Relaxed structures from a DFT study of atomic Cl adsorbed on Al/Rh-terminated RhAl(110) precovered with 6.9 Al(CH3) per nm²

They can include metastable forms and reference structures, such as a clean host or a free molecule. Learned potentials proposed many of the starting structures, and made any amorphous part.

A slab (Al39C7ClH21Rh32), relaxed in rev-vdW-DF2 with the first 32 atoms held:
100
Lattice="10.3569 0 0 -3.4523 9.7646 0 0 0 25" pbc="T T F"
Rh 0.863 1.221 6
Al 3.452 1.221 6
Rh 6.042 1.221 6
Al 8.631 1.221 6
Al 0 3.662 6
Rh 2.589 3.662 6
Al 5.178 3.662 6
Rh 7.768 3.662 6
Rh -0.863 6.103 6
Al 1.726 6.103 6
Rh 4.315 6.103 6
Al 6.905 6.103 6
Al -1.726 8.544 6
Rh 0.863 8.544 6
Al 3.452 8.544 6
Rh 6.042 8.544 6
Al 0 0 8.114
Rh 2.589 0 8.114
Al 5.178 0 8.114
Rh 7.768 0 8.114
Rh -0.863 2.441 8.114
Al 1.726 2.441 8.114
Rh 4.315 2.441 8.114
Al 6.905 2.441 8.114
Al -1.726 4.882 8.114
Rh 0.863 4.882 8.114
Al 3.452 4.882 8.114
Rh 6.042 4.882 8.114
Rh -2.589 7.324 8.114
Al 0 7.324 8.114
Rh 2.589 7.324 8.114
Al 5.179 7.324 8.114
Rh 0.884 1.212 10.227
Al 3.451 1.225 10.239
Rh 6.046 1.221 10.189
Al 8.62 1.245 10.242
Al 5.202 3.643 10.203
Rh 7.787 3.645 10.204
Rh 2.575 3.688 10.198
Rh -0.862 6.11 10.236
Al 1.726 6.116 10.235
Rh 4.294 6.117 10.211
Al 6.916 6.085 10.222
Rh 6.049 8.517 10.192
Al 3.439 8.557 10.226
Al -0.008 3.651 10.256
Al -1.731 8.544 10.26
Rh 0.844 8.557 10.253
Al 6.791 9.678 12.248
Al 5.142 0.041 12.346
Rh 4.346 2.414 12.277
Al 1.799 2.561 12.334
Al 3.555 4.83 12.34
Al 8.642 4.814 12.332
Rh 6.081 4.864 12.267
Al 5.172 7.306 12.322
Rh 4.261 9.759 12.297
Rh -0.803 2.397 12.398
Rh 0.877 4.947 12.415
Rh 2.598 7.34 12.443
Al -0.005 7.352 12.35
Rh 2.489 0.016 12.52
Rh 7.766 7.275 12.46
Al 6.912 2.441 13.02
Al 6.755 5.871 14.322
Al 3.503 8.737 14.33
Al 0.672 1.216 14.366
Al 3.454 1.626 14.386
Al 0.017 3.732 14.416
Al 1.96 5.987 14.361
Al -1.739 8.427 14.483
Cl 6.92 2.473 15.268
H 6.703 8.699 15.828
H -0.02 7.157 15.913
C -3.345 9.758 15.892
H 9.503 0.526 16.033
C -0.818 7.885 16.142
C 2.521 5.579 16.204
C 3.776 1.641 16.333
C -0.394 4.008 16.342
H 2.542 4.486 16.343
C 6.492 5.802 16.269
C 3.487 8.81 16.294
H 3.537 5.96 16.379
H 5.692 5.079 16.49
H 7.179 0.062 16.635
H 4.582 0.943 16.608
H 4.117 2.648 16.62
H 9.092 3.387 16.596
H -0.629 5.052 16.593
H -0.342 8.747 16.633
H 6.229 6.768 16.727
H 4.214 8.112 16.738
H 2.495 8.539 16.69
H 0.706 0.124 16.804
H 7.404 5.432 16.763
H 2.88 1.398 16.924
H -1.488 7.407 16.872
H 0.451 3.695 16.973
H 1.862 6.001 16.978

A slab (Al39C7ClH21Rh32), relaxed in rev-vdW-DF2 with the first 32 atoms held:
100
Lattice="10.3569 0 0 -3.4523 9.7646 0 0 0 25" pbc="T T F"
Rh 0.863 1.221 6
Al 3.452 1.221 6
Rh 6.042 1.221 6
Al 8.631 1.221 6
Al 0 3.662 6
Rh 2.589 3.662 6
Al 5.178 3.662 6
Rh 7.768 3.662 6
Rh -0.863 6.103 6
Al 1.726 6.103 6
Rh 4.315 6.103 6
Al 6.905 6.103 6
Al -1.726 8.544 6
Rh 0.863 8.544 6
Al 3.452 8.544 6
Rh 6.042 8.544 6
Al 0 0 8.114
Rh 2.589 0 8.114
Al 5.178 0 8.114
Rh 7.768 0 8.114
Rh -0.863 2.441 8.114
Al 1.726 2.441 8.114
Rh 4.315 2.441 8.114
Al 6.905 2.441 8.114
Al -1.726 4.882 8.114
Rh 0.863 4.882 8.114
Al 3.452 4.882 8.114
Rh 6.042 4.882 8.114
Rh -2.589 7.324 8.114
Al 0 7.324 8.114
Rh 2.589 7.324 8.114
Al 5.179 7.324 8.114
Rh 0.875 1.199 10.237
Al 3.444 1.217 10.242
Rh 6.032 1.222 10.231
Al 0.012 3.674 10.246
Rh 2.623 3.663 10.2
Al 5.195 3.656 10.227
Rh 7.764 3.652 10.218
Rh -0.887 6.132 10.242
Al 1.692 6.102 10.211
Rh 4.35 6.083 10.186
Al 6.917 6.097 10.227
Al 3.451 8.55 10.184
Rh 6.045 8.539 10.233
Rh 0.807 8.556 10.231
Al 8.64 1.225 10.254
Al -1.731 8.545 10.263
Al 1.769 2.551 12.242
Rh 2.631 7.364 12.201
Al -1.649 4.788 12.29
Rh 0.919 4.915 12.292
Al 3.439 4.956 12.302
Al 5.195 7.287 12.306
Al 1.701 9.737 12.293
Rh -0.82 2.396 12.388
Rh 4.355 2.444 12.438
Al 6.945 2.433 12.371
Rh 6.054 4.864 12.417
Rh -2.568 7.28 12.436
Rh 4.257 9.738 12.396
Al 6.818 9.694 12.382
Rh 2.543 0.055 12.517
Al 0.039 7.354 12.592
Al 3.393 8.311 14.271
Al 3.659 1.127 14.418
Al 8.531 1.104 14.392
Al 0.714 1.596 14.411
Al 4.994 3.821 14.367
Al 7.196 5.89 14.363
Al -2.108 8.674 14.467
Cl 0.481 6.154 14.622
H 0.907 3.546 15.981
C 1.348 2.537 16.051
C 4.311 0.556 16.193
H 2.418 2.667 16.241
C 4.51 4.221 16.236
H 3.44 4.487 16.248
C 7.641 5.343 16.205
C 3.618 7.891 16.176
C 8.2 1.516 16.308
H -1.633 5.484 16.345
H 0.84 9.221 16.258
H 5.345 0.888 16.365
H 7.412 4.279 16.363
H 3.026 7 16.434
H 4.681 7.669 16.383
C -2.043 8.54 16.447
H 7.148 1.768 16.515
H 8.811 2.379 16.614
H 5.064 5.078 16.638
H -1.312 7.792 16.79
H 7.324 8.256 16.839
H 3.319 8.71 16.845
H 0.922 2.017 16.923
H 4.654 3.376 16.926
H -1.78 9.507 16.896
H 8.473 0.667 16.954
H 3.7 0.941 17.022
H 7.122 5.917 16.986

A slab (Al39C7H21Rh32), relaxed in rev-vdW-DF2 with the first 32 atoms held:
99
Lattice="10.3569 0 0 -3.4523 9.7646 0 0 0 25" pbc="T T F"
Rh 0.863 1.221 6
Al 3.452 1.221 6
Rh 6.042 1.221 6
Al 8.631 1.221 6
Al 0 3.662 6
Rh 2.589 3.662 6
Al 5.178 3.662 6
Rh 7.768 3.662 6
Rh -0.863 6.103 6
Al 1.726 6.103 6
Rh 4.315 6.103 6
Al 6.905 6.103 6
Al -1.726 8.544 6
Rh 0.863 8.544 6
Al 3.452 8.544 6
Rh 6.042 8.544 6
Al 0 0 8.114
Rh 2.589 0 8.114
Al 5.178 0 8.114
Rh 7.768 0 8.114
Rh -0.863 2.441 8.114
Al 1.726 2.441 8.114
Rh 4.315 2.441 8.114
Al 6.905 2.441 8.114
Al -1.726 4.882 8.114
Rh 0.863 4.882 8.114
Al 3.452 4.882 8.114
Rh 6.042 4.882 8.114
Rh -2.589 7.324 8.114
Al 0 7.324 8.114
Rh 2.589 7.324 8.114
Al 5.179 7.324 8.114
Rh 0.883 1.211 10.228
Al 3.449 1.225 10.235
Rh 6.051 1.224 10.201
Al 8.633 1.229 10.232
Rh 7.789 3.639 10.218
Rh 2.573 3.693 10.198
Al 5.192 3.655 10.199
Rh -0.864 6.107 10.241
Al 1.722 6.116 10.236
Rh 4.293 6.116 10.218
Al 6.915 6.087 10.225
Rh 6.052 8.517 10.198
Al 3.438 8.55 10.226
Al -0.006 3.651 10.255
Al -1.728 8.545 10.259
Rh 0.845 8.559 10.256
Rh 4.328 2.419 12.272
Al 1.791 2.559 12.31
Al 3.545 4.835 12.349
Al 8.643 4.823 12.343
Rh 6.077 4.883 12.281
Al 5.169 7.308 12.324
Al -0.008 7.353 12.349
Rh 4.262 9.736 12.301
Al 6.797 9.68 12.261
Al 5.131 0.038 12.354
Rh -0.793 2.384 12.413
Rh 0.867 4.938 12.428
Rh 2.491 0.027 12.534
Al 6.922 2.434 12.481
Rh 2.586 7.329 12.454
Rh 7.774 7.287 12.464
Al 6.771 5.914 14.312
Al 3.477 8.719 14.319
Al 0.716 1.224 14.394
Al 3.448 1.652 14.387
Al -0.017 3.72 14.421
Al 1.922 5.99 14.374
Al -1.731 8.433 14.489
H 6.737 8.662 15.841
H -0.085 7.085 15.945
C -3.325 9.727 15.897
H 9.516 0.481 16.027
C -0.777 7.919 16.143
C 4.014 1.793 16.275
C -0.696 3.987 16.274
C 2.391 5.631 16.259
C 6.444 5.78 16.251
C 3.449 8.963 16.272
H 5.022 1.377 16.428
H 8.673 3.502 16.353
H 3.476 5.77 16.391
H 7.181 0.23 16.538
H 4.058 2.865 16.529
H 2.152 4.592 16.534
H 5.987 4.803 16.476
H -0.176 8.76 16.523
H -0.813 5.043 16.558
H 5.739 6.559 16.588
H 2.445 8.768 16.681
H 0.714 0.105 16.816
H 4.148 8.285 16.786
H 7.356 5.874 16.858
H 3.328 1.311 16.987
H -0.036 3.515 17.017
H 1.881 6.293 16.975
H -1.448 7.594 16.953
